short-circuited RuAl(110)/Hf0.5Zr0.5O2(001)/RuAl(110) capacitor with a ferroelectric Pca2_1 film, 8 cation planes thick, ordered alloy, CsCl-type RuAl strained to fit the film, abrupt single-domain model, polarization counted from cubic fluorite, with 1/2 O added and 1/2 H added for each outermost cation at its top interface, polarized away from the top interface, at the interface that the polarization points toward by r2SCAN+rVV10 (remark: not checked against measurements; the film reconstructed here) -> interfacial Zr–Ru contact density (Zr in the film, Ru in the electrode) 7.6 per nm², d_min(Zr_film–Ru_electrode) 2.49 Å, mean interfacial bond length between film Zr and electrode Ru 3.03 Å, interfacial Hf–Ru contact density (Hf in the film, Ru in the electrode) 7.6 per nm², d_min(Hf_film–Ru_electrode) 2.59 Å, mean interfacial bond length between film Hf and electrode Ru 3.11 Å
a shorted capacitor of tetragonal (P42/nmc) ZrO2 (100) between RuAl(110) electrodes, 8 cation planes thick, clamped to the polar phase's lattice, pseudocubic indices, fourfold axis in the plane along the polar phase's long axis, CsCl-type RuAl strained to fit the film, abrupt single-domain model, at the wider of its two interfaces by r2SCAN+rVV10 (remark: not checked against measurements) -> interfacial Zr–Ru contact density (Zr in the film, Ru in the electrode) 13.8 per nm², d_min(Zr_film–Ru_electrode) 2.69 Å, mean interfacial bond length between film Zr and electrode Ru 3.12 Å, interfacial Zr–Al contact density (Zr in the film, Al in the electrode) 11.3 per nm², d_min(Zr_film–Al_electrode) 2.90 Å, mean interfacial bond length between film Zr and electrode Al 3.14 Å